Crystal	Symmetry	System	Functional	Remark	Result
LaOsO3	Pnma, orthorhombic	-	DFT-r2SCAN	-	heat of formation -2.18 eV/atom
Co6Ta2Mo2O17	R32, rhombohedral	-	r2SCAN+U+rVV10	-	heat of formation -1.93 eV/atom
BiIn2O3F3	P21/c, monoclinic	-	DD-RSH-CAM with spin-orbit coupling	-	calculated E_g^dir − E_g (DD-RSH-CAM) 0.00 eV
Y2Pd	I4/mmm	no spin	DFT-r2SCAN	-	crystal density 6.05 g/cm³; cohesive energy of the solid 4.66 eV/atom; D(E_F) 0.816 per eV per atom
Be4ZrN4	P4/nbm	-	r2SCAN, without spin-orbit coupling, at 300 K	-	electron DOS mass 5.14 m0; m*_DOS,h 2.11 m0
BaLaAlTiO6	P4mm	-	DFT-r2SCAN	-	mean atomic volume 11.9 Å³ per atom
CaZn2WN4	Pbca, orthorhombic	C_N	r2SCAN, against HSE06's band edges	-	donor transition level below the conduction band minimum 2.98 eV; dopant acceptor ionisation energy from the valence-band edge 1.11 eV; ionization energy of the deepest defect level, measured from the nearer band edge 1.11 eV
CsSc3Te5	C2/m	-	r2SCAN+rVV10	-	calculated E_g^dir 0.82 eV
Zn3WN4	Pbca, orthorhombic	-	DFT-r2SCAN	-	modulus of rigidity (G) 60 GPa; tensile modulus 160 GPa
Ba5SrMg2Si4O16	P2	-	NEVPT2	-	E(³T_2) of Ni²⁺ 0.90 eV; d–d excitation energy to the ³T_1(F) state of nickel(II) 1.54 eV; ligand-field excitation energy to the ³T_1(P) state of nickel(II) 3.19 eV
MgZnBeTe3	P31, trigonal	-	r2SCAN+rVV10	-	modulus of rigidity (G) 23 GPa; tensile modulus 60 GPa
Cs2HfO3(001) slab	Cmce, orthorhombic	-	DFT-r2SCAN	-	surface energy 0.26 J m-2
GaSn3I5Cl4	P-3, trigonal	-	DD-RSH-CAM with spin-orbit coupling	-	calculated VBM–CBM gap 3.05 eV
AgAu2Sc6Ga3O15	Cm, monoclinic	-	DFT-r2SCAN	-	total magnetic moment per atom 0.00 Bohr magnetons per atom
KY4Ge5	Cmcm, orthorhombic	-	DFT-r2SCAN	-	crystal density 5.19 g/cm³; formation energy with respect to competing phases 30 meV/atom; cohesive energy of the solid 4.48 eV/atom; D(E_F) 0.44 per eV per atom
NiPt2S6	P-31m, trigonal	-	r2SCAN+rVV10	-	crystal density 6.49 g/cm³; formation energy with respect to competing phases 55 meV/atom; cohesive energy of the solid 4.35 eV/atom
TiV2O7	C2	-	r2SCAN, harmonic	-	lowest zone-center optical phonon frequency from r2SCAN (imaginary modes shown as negative) 104 cm^-1; highest Γ-point phonon frequency without LO-TO splitting (r2SCAN) 979 cm^-1; ω_min at cell-doubling q-points (r2SCAN, negative if imaginary) 50 cm^-1; r2SCAN imaginary soft-mode frequency (most negative value, 0 if none) 0 cm^-1; upper limit of the r2SCAN phonon spectrum 1021 cm^-1; first moment of the normalized r2SCAN phonon density of states 406 cm^-1
AgSb2O6	Imma	-	DFT-r2SCAN	-	mean atomic volume 14.9 Å³ per atom
Co8WO4(SO4)7	Cmm2, orthorhombic	-	r2SCAN+U	-	K_0 77 GPa
Y3Al3Mo2O12	Ia-3d, cubic	-	r2SCAN+U	-	heat of formation -3.29 eV/atom
KLaZn2Sb2O	P4/nmm	-	r2SCAN+rVV10	-	total magnetic moment per atom 0.00 Bohr magnetons per atom
Ca2Sb2O7	Fd-3m	-	DFT-HSE06	-	calculated E_g^dir 1.53 eV; crystal density 5.25 g/cm³; formation energy with respect to competing phases 32 meV/atom
Ti3B8O6N8	P-3	(0001) surface	DFT-r2SCAN	-	VBM depth below vacuum 6.08 eV
Nb9VO25	I-4	F on O's site	a hydrogen-like model (on r2SCAN's band mass)	a hydrogen-like estimate	distance of the deepest charge transition level from the closer band edge, calculated with HSE06 0.00 eV; HSE06 donor transition level of the dopant below the conduction-band minimum 0.00 eV